Simulation summary

Within PBEsol, amorphous-phase Ru36Mo54N10 (melt-quenched) (remark: a learned potential made the glass) is found to have a typical N–N nearest-neighbor distance of 3.15 Å, a typical separation between each N atom and its closest Ru atom of 2.21 Å, a typical separation between each N atom and its closest Mo atom of 2.02 Å, a typical Ru–Ru nearest-neighbor distance of 2.59 Å, a typical separation between each Ru atom and its closest Mo atom of 2.54 Å and a typical Mo–Mo nearest-neighbor distance of 2.61 Å. Within r2SCAN ΔSCF on r2SCAN+rVV10 geometries, a C atom (in C3H9Si; bonded to 3 H and Si; one of 3 alike) of the adsorbed product of the step SiMe3(NMe2) → SiMe3* + NMe2* on W(110), with half a layer of O in threefold hollows (2×1) (coverage 0.88 per nm²) (remark: not checked against measurements; the product may have lower forms; the hole is probably overscreened in this small cell) is found to have a core-level C 1s binding-energy shift (relative to C bonded to 3 H and Si in gaseous SiMe3(NMe2), after adding the adsorbate-free surface's work function) of -0.21 eV and a relaxation contribution to the C 1s XPS chemical shift (referenced to C with 3 H and one Si as bonded neighbors in TMSDMA vapor, work function of the surface before adsorption added) of -1.56 eV.